{"compound": "amorphous InGaZnO4", "system": "Zn atom (bonded to 4 O at 1.92 to 2.07 Å), defect-free, quenched sample 3", "method": "r2SCAN with semicore states", "remark": "such values missed their lab check; a learned potential made the glass", "quadrupole coupling C_Q of ⁶⁷Zn [MHz]": -15.3}